compound; symmetry; method; calculated band gap [eV]
tantalum tungsten boride TaW3B4; Imm2; r2SCAN; 0.0